Calculated properties

The (101) surface plane of Ta3Tc in P4/mmm, No. 123 was studied in DFT (r2SCAN), where its vacuum work function equals 4.10 eV. Mg7CdZn56O64 in Cm was studied in hybrid DFT (HSE06), where its calculated bandgap energy equals 2.74 eV. Within DFT (r2SCAN), the (10-1) surface of HfZr4O in C2/c is found to have a surface energy of 2.09 J m⁻². SrBiO3 in P2_1/c, No. 14 was studied in r2SCANh, where its calculated bandgap energy equals 1.36 eV. The (10-11) surface plane of V5Ga2C3 in R-3m, No. 166 was studied in DFT (r2SCAN), where its surface energy equals 2.32 J m⁻². The (112) surface of CaSc2Rh4Ge3 in P-4m2 was studied in DFT (r2SCAN), where its vacuum work function equals 4.06 eV. Within r2SCAN+rVV10, Ca4CuGa3 in Pmm2, No. 25 is found to have a bulk elastic modulus of 39 GPa. Within HSE06 with spin-orbit coupling where it matters, at 300 K, CuAlSiSe4 in I-4 is found to have a density of states effective mass of holes calculated with the HSE06 hybrid functional of 4.42 m_0. HfFe in Pm-3m, No. 221 was studied in DFT (r2SCAN), where its volumetric mass density equals 12.66 g/cm^3, its energy relative to competing phases equals 61 meV atom⁻¹, its cohesive energy per atom equals 5.64 eV atom⁻¹ and its N(E_F) equals 0.34 per eV per atom. Within r2SCANh, TiSn7O16 in C2 is found to have a magnetic moment per atom of 0.00 μB/atom. Within RPBE, the (40-1) surface plane of ReGe2 in C2/m, No. 12 is found to have a surface energy of 1.32 J m⁻². EuZnIn2Sn in I4mm, No. 107 was studied in r2SCAN+rVV10, where its formation energy equals -0.40 eV atom⁻¹. Within hybrid DFT (HSE06), Zn24Ga23AsO24N24 in Cm, No. 8 is found to have a calculated bandgap energy of 2.03 eV. The (10-10) surface plane of SrPb3O4 in P-62c, No. 190 was studied in DFT (r2SCAN), where its ionization potential (IP) equals 5.60 eV. Within r2SCAN, for its lowest face, Ni13Ir3 in Amm2 is found to have a surface formation energy per unit area of 2.11 J m⁻² and a Φ of 5.05 eV. Within the study of adsorption in HSE06 (starting from r2SCAN's structures), the (100) surface plane of ZrNb3C4 in Pm-3m, No. 221 is found to have a ΔE_H* (HSE06) of 0.023 eV.